Calculated properties

* L12 Pt₃Al, lattice parameters set to Pt₃In values: r2SCAN DOS near E_F (about ±0.2 eV) 0.753 states/eV per atom, Fermi-surface average of v_F 3.778 10⁵ m/s
* TaV₂N₃ (space group P6̄m2): AM05 (remark: doubtful) DOS near E_F (about ±0.2 eV) 0.118 states/eV per atom
* BiSbTe3 (space group Cm): LDA (remark: doubtful) DOS near E_F (about ±0.2 eV) 0.056 states/eV per atom
* KLaSi4 (space group Pmmm): PBE DOS near E_F (about ±0.2 eV) 0.317 states/eV per atom